DFT results

Formula; Space group; Functional; Remark; Formation energy referenced to the P3m1 phases of SnGe2SeTe2 and SnGe2STe2 [meV per atom]
trigonal Sn4Ge8Se3STe8; P3m1; RPBE; doubtful: it includes the strain energy of another functional's geometry; 0.138
monoclinic Sn2Ge4SeSTe4; Pm; GGA-PBE; -; 0.245